Simulation summary

Formula	System	Theory	Remark	Vacancy-mediated migration barrier into an adjacent Ru vacancy [eV]
Hf_Ru substitutional defect in amorphous Ru<sub>72</sub>B<sub>28</sub>	mean of the per-site values	RPBE on r²SCAN geometries	not checked against measurements; a learned potential made the glass; only 1 site gave a value; sites were chosen for an easy hop of the host's atom	0.41
Ag_Ru substitutional defect in amorphous Ru<sub>72</sub>B<sub>28</sub>	mean of the per-site values	r2SCAN	not checked against measurements; a learned potential made the glass; only 2 sites gave a value; sites were chosen for an easy hop of the host's atom	0.45
Zr on Ru's site in amorphous Ru50Ti50	mean over sites	PBEsol on r²SCAN geometries	not checked against measurements; a learned potential made the glass; only 1 site gave a value; sites were chosen for an easy hop of the host's atom	0.14
Y_Ru substitutional defect in amorphous Ru<sub>46</sub>W<sub>28</sub>N<sub>26</sub>	mean of the per-site values	RPBE on r²SCAN geometries	not checked against measurements; a learned potential made the glass; the glass settled further at some sites; only 1 site gave a value; sites were chosen for an easy hop of the host's atom	0.36
Ru-site V in amorphous Ru<sub>50</sub>Zr<sub>50</sub>	mean of the per-site values	r2SCAN	not checked against measurements; a learned potential made the glass; some hops end in hardly any well; sites were chosen for an easy hop of the host's atom	1.13